Computed values

| crystal | space group | functional | result | experiment |
|---|---|---|---|---|
| anti-NiAs-type NbN | - | GGA-PBE | lowest zone-centre optic mode frequency (negative when imaginary) 166.8 cm^-1 | - |
| NiAs-type NiBi | - | GGA-PBEsol | D_calc 11.78 g/cm3; average nearest-neighbor distance 2.642 angstrom; a 4.107 angstrom; unit cell dimension c 5.168 angstrom; average distance from the Bi site to its 6 nearest neighbors 2.700 angstrom | a = 4.07, c = 5.36 Å (NiAs type, composition may deviate from nominal) |
| Mo₃ReS₈ | No. 6 | LDA | D(E) averaged from about 0.4 eV below to about 0.4 eV above E_F 0.242 states/eV per atom | - |
| BaSbPO₂ | No. 123 | LDA | D(E) averaged from about 0.2 eV below to about 0.2 eV above E_F 0.480 states/eV per atom | - |